Simulation summary

Hf-substituted InGaZnO$_{4}$ (R3m, 11.1% of the In sublattice, 1.4×10²¹ cm⁻³) (crystal with Ga and Zn in separate layers, periodic array of neutral dopants, at the undoped r2SCAN lattice, site symmetry m, no spin-orbit coupling) was studied in HSE06 on r²SCAN geometries (remark: not checked against measurements; another form is close in energy, and other methods may prefer it), where its carrier group velocity at the Fermi surface divided by that of the pristine host band, corrected for the array's zone folding equals 1, its spectral weight of the unfolded band at the Fermi surface equals 97 %, its Hf band character at E$_{F}$ equals 1.2 % and its replaced-atom character of the undoped band at the Fermi surface equals 2.9 %.

Within rev-vdW-DF2, an ordered monolayer of the alkene C8H7F9 (Si-H* + R-CH=CH2 → Si-CH2CH2R*, R = 1H,1H,2H,2H-perfluorohexyl) on Si(100)-(2×1):H with one H per dimer Si (3.38 molecules per nm², 2 per cell) (remark: not checked against measurements) is found to have a reaction energy per molecule relative to the uncoated surface and gas-phase molecules (negative = favorable) of -1.87 eV and an areal reaction energy ΔE/A (uncoated surface and gas as reference, ΔE < 0 favorable) of -6.3 eV/nm².

electron-impact cracking of OsI4 gas to OsI3⁺ + I + 2e⁻ was studied in ωB97M-V//ωB97X-D3(BJ) (remark: not checked against measurements), where its thermodynamic threshold energy at 0 K equals 10.10 eV.

Within r2SCAN, interstitial H in loosely packed, low-density amorphous InGaZnO$_{4}$ (5.53 g/cm³) (charge +1, as a hydroxyl whose O is bonded to Ga at 2.12 Å, In at 2.23 Å, In at 2.27 Å, with the next O 2.44 Å from H) (remark: a learned potential made the glass; this method's wavenumbers just missed their lab check) is found to have a calculated harmonic O-H stretch frequency of 3779 1/cm, a d(O–H) of 0.964 Å and a Bader charge on H of 0.59 e.

Within PBE0-D3(BJ)//ωB97X-D3(BJ), the gas-phase dissociative electron attachment e⁻ + tBu → CMe2 + CH3⁻ (parent molecule: tert-butyl radical) (remark: not checked against measurements; a ground state's spin is unsure) is found to have a thermodynamic threshold energy at 0 K of 4.29 eV.

Within optB88-vdW//rev-vdW-DF2, the surface reaction CH$_{3}$C(CH$_{3}$)O(ads) + O(ads) → CH$_{3}$C(CH$_{2}$)O(ads) + OH(ads) on Ru(0001) (remark: not checked against measurements) is found to have a surface reaction energy ΔE, each adsorbate in its own cell of 0.21 eV.

Within RPBE on rescaled r²SCAN geometries, a free-standing (100) slab, 0.72 nm thick, of copper (Cu) in Fm-3m, cubic (4 atomic layers, with 7.8 O atoms/nm² adsorbed in an ordered layer on the top face) (remark: not checked against measurements) is found to have an adsorption energy per O atom relative to ½ O$_{2}$ (negative = bound, no ZPE) of -1.54 eV.

Within r²SCAN+rVV10, an inhibitor layer of butanethiol (bound by BuSH + NH2* → C4H9S* + NH3) on α-cristobalite SiO2(101) with 4.9 NH2 per nm² (1.63 nm² cell, 0.6 molecules per nm²) (remark: the slab has a lower form; this layer may not form) is found to have a slab highest occupied molecular orbital (HOMO) energy, E − E$_{vac}$ of -5.67 eV and a lowest unoccupied eigenvalue of the slab, aligned to the vacuum level of -0.55 eV.

An In atom (bonded to 5 O; 3.82 Å from the defect) at an O vacancy holding one H (charge +1; as H on metal; the missing O was bonded to 3 In and 1 Zn; nearest metals Zn at 1.9 Å, In at 2.2 Å, In at 2.4 Å, In at 2.6 Å and In at 3.5 Å) in amorphous In-Ga-Zn oxide (In:Ga:Zn = 2:1:1) was studied in LAK on r²SCAN geometries (remark: such values missed their lab check, which had only other elements; a learned potential made the glass), where its ¹¹⁵In quadrupole coupling C_Q (eQV_zz/h) equals -178 MHz.

Within r²SCAN+rVV10, the reaction O-H* + HfCp(NMe2)3 → O-Hf(C5H5)(NMe2)2* + HNMe2 (HfCp(NMe2)3 = (cyclopentadienyl)tris(dimethylamido)hafnium) at a full inhibitor layer of (dimethylamino)trimethylsilane (bound by SiMe3(NMe2) + H* → SiC3H9* + C2H7N; 2.5 per nm²), less one molecule per cell, on non-crystalline HfO$_{2}$ with 6.7 surface OH groups per square nanometer (1.19 nm² cell) (remark: not checked against measurements; one patch of a glass that a learned potential made) is found to have an apparent barrier (transition state vs. separated reactants) of -0.50 eV, a transition-state energy relative to the adsorbed state of 0.64 eV, a ΔE$_{TS}$, inhibited minus uninhibited surface, each at its best site of 1.23 eV, a reaction energy before product desorption, relative to the separated reactants of -0.56 eV and an overall reaction energy, separated reactants to separated products of -0.69 eV.

the reaction MoO2I2(g) + 2 SiH4(g) → Mo(s) + 2 SiO(g) + 4 H2(g) + 2 I(g) was studied in CCSD(T) with measured sublimation enthalpies, where its heat of reaction at 298 K (ΔH) equals 4.22 eV.

Within rev-vdW-DF2, the reaction Ta((CH3)3CN)(N(CH3)2)3(g) + 3 [Al(CH3)2Cl]2(g) → Al3Ta(s) + 3 Al(CH3)Cl2(g) + CH3C(CH2)CH3(g) + 3 CH3NCH2(g) + 3/2 C2H4(g) + HCN(g) + 2 H2(g) + 5 CH4(g) (remark: this method missed its lab check, putting depositions too far uphill) is found to have a ZPE-uncorrected reaction energy (electronic energies only) of 8.72 eV, a reaction Gibbs energy at 200 °C with all gaseous species at partial pressures of 1 bar of -0.28 eV, a reaction Gibbs energy at 300 °C with all gaseous species at partial pressures of 1 bar of -1.95 eV and a reaction Gibbs energy at 400 °C with all gaseous species at partial pressures of 1 bar of -3.60 eV.